Task: estimate the DD-PBE0 on r2SCAN+rVV10 geometries result for In/W co-substituted rutile TiO2 (2 In and 1 W per 8 f.u., each replacing one Ti) (zero-stress geometry, most favorable configuration found, SG Imm2) (remark: not checked against measurements).
Answer: calculated electronic band gap 3.71 eV

Task: estimate the HSE06 on r2SCAN+rVV10 geometries result for wurtzite AlN with 41.7% Er on the cation sublattice (zero pressure, one Al28Er20N48 SQS) (remark: this method missed its lab check; 4f levels left out).
Answer: calculated electronic band gap (counting any defect levels) 3.73 eV

Task: estimate the DD-PBE0 on r2SCAN+rVV10 geometries result for rutile-phase TiO2 containing 2 Y in place of Ti and 1 vacant O site per 16 formula units (most favorable arrangement found, P1 symmetry, no external stress) (remark: not checked against measurements; the rutile cell is partly reconstructed; the rutile cell can't hold a distortion that may lower it).
Answer: calculated electronic band gap 3.55 eV

Task: estimate the HSE06 on r2SCAN+rVV10 geometries result for tetragonal (P42/nmc) Hf0.5Zr0.5O2:Lu with Lu at a cation-site fraction of 6.25% and compensating V_O at an O-site fraction of 1.56% (epitaxially strained to the (001) plane of the polar phase at +2% biaxial strain, in its own lowest-energy orientation, single Hf15Zr15Lu2O63 SQS) (remark: not checked against measurements; the tetragonal cell is distorted, and is tetragonal only on average).
Answer: calculated electronic band gap (counting any defect levels) 5.57 eV

Q: What does HSE06 on r2SCAN+rVV10 geometries give for polar Pca2₁ Hf0.5Zr0.5O2 with cation-site fractions of 12.5% Ga and 12.5% Nb (zero pressure, one Hf12Zr12Ga4Nb4O64 SQS) (remark: not checked against measurements)?
A: The calculated electronic band gap (counting any defect levels) is 4.54 eV.

Q: What does PBEsol give for zinc-blende-type Ga0.75Sc0.25N alloyed with In at a cation fraction of 2.08% (zero pressure, one Ga35Sc12InN48 SQS) (remark: the same calculation in HSE06 missed its lab check)?
A: The calculated electronic band gap (counting any defect levels) is 2.29 eV.

Q: What does HSE06 on r2SCAN+rVV10 geometries give for polar Pca2₁ Hf0.5Zr0.5O2 containing Ca on 6.25% of cation sites together with compensating O-site vacancies on 3.12% of O sites ((111)-oriented film at -2% biaxial strain, single Hf15Zr15Ca2O62 special quasirandom structure) (remark: not checked against measurements)?
A: The calculated electronic band gap (counting any defect levels) is 5.13 eV.

Task: estimate the HSE06 on r2SCAN+rVV10 geometries result for tetragonal (P42/nmc) Hf0.5Zr0.5O2:Y with Y at a cation-site fraction of 12.5% and compensating V_O at an O-site fraction of 3.12% (epitaxially strained to the (001) plane of the polar phase at +2% biaxial strain, in its own lowest-energy orientation, single Hf14Zr14Y4O62 SQS) (remark: not checked against measurements; the tetragonal cell is distorted, and is tetragonal only on average).
Answer: calculated electronic band gap (counting any defect levels) 5.50 eV

Q: What does HSE06 on r2SCAN+rVV10 geometries give for wurtzite GaN with 8.33% Sc on the cation sublattice ((0001)-oriented film at -1% biaxial strain, single Ga44Sc4N48 special quasirandom structure) (remark: this method missed its lab check)?
A: The calculated electronic band gap (counting any defect levels) is 3.51 eV.

Task: estimate the HSE06 on r2SCAN+rVV10 geometries result for wurtzite AlN with 4.17% Y on the cation sublattice (zero pressure, one Al46Y2N48 SQS) (remark: this method missed its lab check).
Answer: calculated electronic band gap (counting any defect levels) 5.39 eV

Q: What does DD-PBE0 on r2SCAN+rVV10 geometries give for a (110)-stacked superlattice of perovskite-structured SrTiO3 and LaAlO3 (3 and 1 cation planes in turn, stress-free, space group Pmma) (remark: not checked against measurements)?
A: The calculated electronic band gap is 3.68 eV.

Q: What does r2SCAN give for wurtzite GaN with 25% B on the cation sublattice (zero pressure, one Ga36B12N48 SQS) (remark: the same calculation in HSE06 missed its lab check)?
A: The calculated electronic band gap (counting any defect levels) is 2.90 eV.